Calculated properties

NiAl intermetallic in Pm-3m, H-O pair, with H interstitial and O substituting off-center for Ni,, CsCl structure type, 108 lattice sites, pair separation 2.43 Å, no common host nearest neighbours, H with 1 Ni nearest neighbours, O with 4 Al and 1 Ni by r2SCAN -> relaxation volume change ΔV_rel on pairing -1.4 Å3, largest shift in position of any host atom 0.28 Å, Bader charge on H -0.64 e, minimum H-Ni distance 1.54 Å, Bader charge on O -1.71 e, minimum O-Al distance 1.98 Å
ordered In0.25Al0.75P in P-43m, silver interstitial, ordered alloy by DD-RSH-CAM -> distance between Ag and its nearest neighbor P in the +1 charge state 2.53 Å, distance between Ag and its nearest neighbor P in the -1 charge state 2.44 Å
α-cristobalite SiO2(101) with 4.9 single silanols per nm², band of the C-C stretch of CH bonded to two C and Hf (the lower in wavenumber of 2 such; one mode per cell) at the reacting site before the step O-Hf(C5H5)(NMe2)(OH)* + H2O → O-Hf(C5H5)(OH)2* + HNMe2 (earlier: HfCp(NMe2)3 binds at O-H and loses NMe2 as HNMe2, then H2O replaces the grafted group's NMe2 with OH, releasing HNMe2), 1.6 nm² cell by rev-vdW-DF2 (remark: not checked against measurements) -> infrared intensity per cell for polarization perpendicular to the surface 0.1 km/mol
indium phosphide (InP), antimony hopping between interstitial positions, path: the lowest for long-range travel, charge +1 by HSE06 -> diffusion energy barrier 1.10 eV
AlAs (F-43m) with Zn on 3.12% of the Al sites (6.8×10²⁰ cm⁻³), periodic array of neutral dopants, at the undoped r2SCAN lattice, no spin-orbit coupling by r2SCAN (remark: the same calculation in HSE06 missed its lab check) -> calculated Eg(doped) − Eg(undoped), taken between host-like band edges -0.045 eV
the aqueous conversion of [Ce(C2HO4)(H2O)8]³⁺ (capped square antiprismatic, singlet, ligand bound by 1 carboxyl O, protonated at carboxyl O) to [Ce(C2HO4)(H2O)7]³⁺ (capped square antiprismatic, singlet, ligand bound by 2 carboxyl O, protonated at carboxyl O), balanced by liquid water; ligand, in any protonation state: oxalate by LC-ωPBE-D3(BJ)/SMD//B3LYP-D4 with no outer waters (remark: not checked against measurements) -> standard free energy change ΔG° at 25 °C -22.1 kJ/mol
RuTi intermetallic in Pm-3m, vacancy-mediated hafnium diffusion, Ti-site substitutional–vacancy pair, vacancy also on the Ti site by RPBE on r²SCAN geometries (remark: not checked against measurements) -> vacancy–solute binding energy, positive for attraction 0.10 eV
Si3H8 adsorbed on Si-terminated CoSi2(111) carrying 4.0 preadsorbed C5H5 per nm², 1.49 nm² surface supercell by optB88-vdW//rev-vdW-DF2 (remark: the same calculation in rev-vdW-DF2 missed its lab check on clean surfaces; the layer has a lower arrangement that the search missed; the clean surface's cell may differ in width) -> shift in adsorption energy vs. the clean surface (positive if weaker) -0.11 eV
a-In–Ga–Zn–O with cation ratio In:Ga:Zn = 3:1:1, O atom (bonded to 1 In, 1 Ga and 1 Zn at 1.84 to 2.12 Å), quenched, defect-free, sample ID 6 by HSE06 on r²SCAN geometries (remark: such values missed their lab check; a learned potential made the glass) -> NQCC C_Q for ¹⁷O 4.74 MHz
Al(CH3CH(CH2)CH3)2(Cp)* → Al(CH3CH(CH2)CH3)(Cp)* + CH3CH(CH2)CH3* on the Al/Ru-terminated RuAl(110) surface by harmonic transition-state theory on r²SCAN+rVV10//rev-vdW-DF2 (remark: the same calculation in rev-vdW-DF2 missed its lab check on barriers; an adsorbate's ring lies on the surface, and has nearly left its metal; the barrier may be too low, as DFT didn't follow the whole path; the slab's lower magnetic state isn't used) -> lg(k_fwd/s⁻¹) at 200 °C 5.5, lg(k_fwd/s⁻¹) at 300 °C 6.8, lg(k_fwd/s⁻¹) at 400 °C 7.8, log10(k_rev/s⁻¹) at 300 °C, per site at unit coverages 4.8
alpha-Al2O3 in R-3c, Co on Al's site, charge +1, spin 1/2, about C3 symmetry by HSE06 -> net unpaired spin on all aluminum atoms combined 0.01 electrons, net unpaired spin on all cobalt atoms combined 1.08 electrons, net unpaired spin on all oxygen atoms combined -0.09 electrons
amorphous As2Se3, reaction Se-Se + H2 → Se-H + H-Se of one molecule with one Se-Se bond, at one 2.37 Å bond picked as typical, with the attacked Se bonded to 1 Se and 1 As, and the leaving Se to 1 Se and 1 As at an angle of 101° to the bond by PBE0-D3(BJ) on r²SCAN+rVV10 geometries (remark: a learned potential made the glass) -> calculated electronic gap of the cell at k = 0 before the gas molecule enters 2.58 eV, calculated reactant-state energy gap of the cell at the Gamma point (molecule alongside) 2.55 eV, calculated Γ-point band gap of the cell at the transition state 1.99 eV, calculated Γ-point band gap of the product supercell 2.54 eV